Calculations on Cs6Ta5NbBrF35 (P1) with r2SCAN+rVV10 yield a single-particle level of the hole polaron measured from the VBM of 3.20 eV and a self-trapping energy E_ST of a hole of 1.63 eV.
With r2SCAN+rVV10, we obtain for YBi2ScO8 (P2/c, no. 13) a K_0 of 97 GPa.
Calculations on columbite-type magnesium metavanadate (Pbcn, no. 60) with r2SCAN yield a formation energy of -2.65 eV/atom. In experiments on MgV2O6 (C2/m), the formation enthalpy is -526.19 kcal/mol (298 K).
With the study of a defect (r2SCAN, against HSE06's band edges), we obtain for Be on B's site in SrB5C2N2H3 (Cmc21) a formation energy of the dopant with the Fermi level at midgap of 0.74 eV.
Calculations on the (110) surface of LiLa4Tl3 (Im-3m) with RPBE yield a RPBE molecular adsorption energy of N2 of -2.53 eV.
With r2SCAN+U, we obtain for the (10-14) surface of NiHf(BO3)2 (R-3) a γ_surf of 1.08 J/m2.
With r2SCAN+rVV10, we obtain for ordered BeTe0.25Se0.75 (P3m1, no. 156) a modulus of rigidity (G) of 52 GPa and a Young's modulus E of 126 GPa.
Calculations on Ti2ON (R-3m) with r2SCAN yield a V/N of 9.7 Å3/atom.
With r2SCAN, we obtain for Mg2PtCu3 (R-3m, no. 166) a V/N of 14.7 Å3/atom.
Calculations on Cu2Al2Te3Se (C2, no. 5) (carriers: holes) with HSE06 with spin-orbit coupling where it matters, averaged at 300 K, over all directions yield an average effective mass of holes with the HSE06 hybrid functional of 0.56 mₑ.
With r2SCAN, we obtain for a He interstitial in Y2TeO6 (P42/mnm, no. 136) a binding energy of an extra helium atom to the host lattice of -0.54 eV, a relaxation volume of one He interstitial of -20.7 Å^3 and a net cell magnetic moment change ΔM for one added He atom of 0.00 Bohr magnetons.
With r2SCAN, we obtain for the (11-21) surface of Mn2Co3Ga (P-3m1) a γ_surf of 2.32 J/m2.